Relaxed structures from a DFT study of NiHCl adsorbed on Al-terminated NiAl(100)

They can include metastable forms and reference structures, such as a clean host or a free molecule. Learned potentials proposed many of the starting structures, and made any amorphous part.

A slab (Al48ClHNi37), relaxed in rev-vdW-DF2 with the first 48 atoms held:
87
Lattice="10.3862 0 0 -3.9947 9.5872 0 0 0 25" pbc="T T F"
Al 1.997 0.4 6
Al 5.992 1.198 6
Al -0.399 1.997 6
Al 3.595 2.796 6
Al 7.59 3.595 6
Al 1.198 4.394 6
Al 5.193 5.193 6
Al -1.198 5.992 6
Al 2.796 6.791 6
Al 6.791 7.59 6
Al 0.399 8.389 6
Al 4.394 9.188 6
Ni 0 0 7.44
Ni 3.995 0.799 7.44
Ni 7.989 1.598 7.44
Ni 1.598 2.397 7.44
Ni 5.593 3.196 7.44
Ni -0.799 3.995 7.44
Ni 3.196 4.794 7.44
Ni 7.19 5.593 7.44
Ni 0.799 6.392 7.44
Ni 4.794 7.19 7.44
Ni -1.598 7.989 7.44
Ni 2.397 8.788 7.44
Al 1.997 0.4 8.881
Al 5.992 1.198 8.881
Al -0.399 1.997 8.881
Al 3.595 2.796 8.881
Al 7.59 3.595 8.881
Al 1.198 4.394 8.881
Al 5.193 5.193 8.881
Al -1.198 5.992 8.881
Al 2.796 6.791 8.881
Al 6.791 7.59 8.881
Al 0.399 8.389 8.881
Al 4.394 9.188 8.881
Ni 0 0 10.321
Ni 3.995 0.799 10.321
Ni 7.989 1.598 10.321
Ni 1.598 2.397 10.321
Ni 5.593 3.196 10.321
Ni -0.799 3.995 10.321
Ni 3.196 4.794 10.321
Ni 7.19 5.593 10.321
Ni 0.799 6.392 10.321
Ni 4.794 7.19 10.321
Ni -1.598 7.989 10.321
Ni 2.397 8.788 10.321
Al -1.189 6.008 11.749
Al 1.99 0.406 11.789
Al 5.977 1.206 11.773
Al -0.403 1.98 11.757
Al 3.589 2.803 11.796
Al 7.577 3.585 11.752
Al 1.218 4.41 11.763
Al 5.191 5.165 11.774
Al 2.804 6.788 11.79
Al 6.814 7.6 11.77
Al 0.387 8.394 11.764
Al 4.393 9.177 11.779
Ni 7.975 1.581 13.199
Ni 1.533 2.438 13.235
Ni -0.797 3.998 13.153
Ni 7.224 5.567 13.193
Ni 0.808 6.419 13.245
Ni 4.844 7.16 13.186
Ni 2.353 8.804 13.195
Ni 4.016 0.779 13.304
Ni 5.594 3.162 13.325
Ni 3.208 4.835 13.335
Ni -1.568 8.004 13.301
Ni 6.345 9.574 13.312
Al 1.97 0.446 14.598
Al -0.455 2.022 14.611
Al 3.544 2.786 14.612
Al 7.637 3.591 14.591
Al 1.163 4.428 14.61
Al 5.248 5.2 14.615
Al -1.19 5.952 14.573
Al 6.812 7.553 14.611
Al 6.03 1.225 14.701
Al 2.847 6.829 14.697
Al 0.371 8.358 14.691
Al 4.386 9.147 14.672
Ni 2.414 8.841 15.925
H 6.283 0.836 16.374
Cl 0.42 8.196 16.964

A slab (Al48ClHNi37), relaxed in rev-vdW-DF2 with the first 48 atoms held:
87
Lattice="10.3862 0 0 -3.9947 9.5872 0 0 0 25" pbc="T T F"
Al 1.997 0.4 6
Al 5.992 1.198 6
Al -0.399 1.997 6
Al 3.595 2.796 6
Al 7.59 3.595 6
Al 1.198 4.394 6
Al 5.193 5.193 6
Al -1.198 5.992 6
Al 2.796 6.791 6
Al 6.791 7.59 6
Al 0.399 8.389 6
Al 4.394 9.188 6
Ni 0 0 7.44
Ni 3.995 0.799 7.44
Ni 7.989 1.598 7.44
Ni 1.598 2.397 7.44
Ni 5.593 3.196 7.44
Ni -0.799 3.995 7.44
Ni 3.196 4.794 7.44
Ni 7.19 5.593 7.44
Ni 0.799 6.392 7.44
Ni 4.794 7.19 7.44
Ni -1.598 7.989 7.44
Ni 2.397 8.788 7.44
Al 1.997 0.4 8.881
Al 5.992 1.198 8.881
Al -0.399 1.997 8.881
Al 3.595 2.796 8.881
Al 7.59 3.595 8.881
Al 1.198 4.394 8.881
Al 5.193 5.193 8.881
Al -1.198 5.992 8.881
Al 2.796 6.791 8.881
Al 6.791 7.59 8.881
Al 0.399 8.389 8.881
Al 4.394 9.188 8.881
Ni 0 0 10.321
Ni 3.995 0.799 10.321
Ni 7.989 1.598 10.321
Ni 1.598 2.397 10.321
Ni 5.593 3.196 10.321
Ni -0.799 3.995 10.321
Ni 3.196 4.794 10.321
Ni 7.19 5.593 10.321
Ni 0.799 6.392 10.321
Ni 4.794 7.19 10.321
Ni -1.598 7.989 10.321
Ni 2.397 8.788 10.321
Al 1.976 0.39 11.765
Al 6 1.249 11.777
Al -0.372 1.969 11.791
Al 3.644 2.83 11.783
Al 7.618 3.571 11.768
Al 1.214 4.394 11.778
Al 5.179 5.2 11.79
Al -1.191 5.968 11.768
Al 2.758 6.798 11.771
Al 6.767 7.576 11.772
Al 0.377 8.378 11.752
Al 4.387 9.203 11.769
Ni 7.212 5.559 13.142
Ni 3.978 0.796 13.182
Ni 1.716 2.397 13.228
Ni 4.713 7.2 13.194
Ni -1.638 7.953 13.186
Ni 2.321 8.849 13.184
Ni 8.021 1.605 13.289
Ni -0.759 3.95 13.273
Ni 3.224 4.858 13.275
Ni 0.73 6.384 13.274
Ni 6.379 9.461 13.329
Ni 5.723 3.345 13.399
H 6.464 4.572 14.386
Al 2.031 0.359 14.603
Al 5.954 1.214 14.589
Al -0.247 1.919 14.597
Al 3.668 2.817 14.613
Al 1.223 4.377 14.605
Al 2.667 6.904 14.627
Al 0.335 8.414 14.606
Al 4.326 9.173 14.605
Al -1.226 6.004 14.682
Al 6.758 7.513 14.698
Al 7.865 3.379 14.84
Al 4.85 5.427 15.022
Ni 7.09 5.465 15.795
Cl 7.575 3.625 17.072
